Computed values

U2MoO7(PO4) (I-4m2) | r2SCAN | ΔE$_{f}$: -2.72 eV atom⁻¹
CdPd$_{2}$As (Cmcm, #63) | r2SCAN | ρ$_{calc}$: 9.60 g/cc | crystal binding energy relative to isolated atoms: 3.37 eV atom⁻¹ | density of states at the Fermi level: 0.45 per eV per atom
PbSc$_{2}$ (P4/nmm, #129) | BEEF-vdW (remark: the magnetic order is undecided) | magnetization M: 0.03 Bohr magnetons per atom
Mn2VO6 (P-1) | r²SCAN+U | magnetization M: 0.00 Bohr magnetons per atom
Al$_{4}$P$_{2}$Se$_{3}$ (Cc, #9) | HSE06 | calculated direct gap E$_{g}$^dir: 2.51 eV | ρ$_{calc}$: 3.24 g/cc
Y3CHSe2 (P63/mmc) | r2SCAN | magnetization M: 0.00 Bohr magnetons per atom
BaMgMnBi2 (Pnma) | r2SCAN | ρ$_{calc}$: 6.55 g/cc | energy relative to competing phases: 39 meV per atom | crystal binding energy relative to isolated atoms: 2.94 eV atom⁻¹
WKOF$_{5}$ (Cm, #8) | r²SCAN+rVV10 | magnetization M: 0.00 Bohr magnetons per atom
Cu$_{4}$KAs$_{2}$ (R-3m, #166) | PBE | magnetization M: 0.00 Bohr magnetons per atom
EuB2O4 (C2/c) | r2SCAN | ΔE$_{f}$: -2.86 eV atom⁻¹
AgRb$_{2}$F$_{4}$ (Cmce, #64) | r2SCAN | ρ$_{calc}$: 4.38 g/cc | energy relative to competing phases: -3 meV per atom | crystal binding energy relative to isolated atoms: 3.43 eV atom⁻¹
Mg2MnO4 (P4122) | r²SCAN+U | shear modulus μ: 80 GPa | Young's modulus of elasticity: 207 GPa
FeMg$_{4}$O$_{5}$ (R-3m, #166) | r²SCAN+U | ΔE$_{f}$: -2.72 eV atom⁻¹
NaLuSe2 (R-3m) | HSE06 | calculated band gap: 2.71 eV
TaLiO$_{2}$ (P6$_{3}$/mmc, #194) | r²SCANh | ΔE$_{f}$: -2.60 eV atom⁻¹
Be6AsP3 (C2) | r2SCAN | ΔE$_{f}$: -0.29 eV atom⁻¹
Cr$_{5}$Ge$_{3}$ (I4/mcm, #140) | r2SCAN | bulk modulus: 82 GPa
NbLiI$_{2}$Br$_{4}$ (C2, #5) | HSEsol | calculated band gap: 1.59 eV
Mn$_{2}$CoNiTe$_{4}$ (P1, #1) | r2SCAN (remark: the magnetic order is undecided) | largest atom-resolved magnetic moment: 4.29 Bohr magnetons | magnetization: 0.26 T
Ni$_{2}$YB$_{2}$ (C2/c, #15) | PBE | ρ$_{calc}$: 6.21 g/cc | energy relative to competing phases: -24 meV per atom | crystal binding energy relative to isolated atoms: 5.81 eV atom⁻¹ | density of states at the Fermi level: 0.49 per eV per atom
Pd2HgSb2 (Pmmn) | r²SCAN+rVV10 | calculated band gap: 0.00 eV
Ta$_{2}$Sr$_{3}$Ba$_{3}$O$_{11}$ (P1, #1) | HSE06 | calculated direct gap E$_{g}$^dir: 4.66 eV | ρ$_{calc}$: 6.26 g/cc | energy relative to competing phases: 41 meV per atom
Ca3Ir2Zn2Si4 (Immm) | r2SCAN | magnetization M: 0.00 Bohr magnetons per atom
In$_{2}$MgTe$_{4}$ (I-4, #82) | r²SCAN+rVV10 | volume per atom: 35.2 Å³ per atom
Fe$_{2}$PbCaO$_{6}$ (C2/m, #12) | r²SCAN+rVV10 | ΔE$_{f}$: -1.71 eV atom⁻¹
rock-salt ScP (Fm-3m) | derived from the RPA on formation and cohesion (on PBEsol's orbitals) | RPA-calculated compound formation energy ΔE$_{f}$ per P: -3.22 eV
AgPbTeF (P4/nmm) | r²SCAN+rVV10 | magnetization M: 0.00 Bohr magnetons per atom
MnFe$_{2}$Sb (Fm-3m, #225) | r2SCAN | magnetization M: 2.08 Bohr magnetons per atom
WBrCl$_{2}$ (Cmcm, #63) | r²SCAN+U+rVV10 | magnetization M: 0.00 Bohr magnetons per atom
Be$_{6}$Ni$_{7}$P$_{2}$ (R-3m, #166) | r2SCAN | magnetization M: 0.00 Bohr magnetons per atom
CeHSe (P6$_{3}$/mmc, #194) | PBE | volume per atom: 18.5 Å³ per atom
Ruddlesden–Popper NiK$_{2}$F$_{4}$ | r²SCAN linear response, Monte Carlo | Néel temperature from linear-response theory: 121 K [measured: Néel temperature 97.1 K (neutron diffraction)]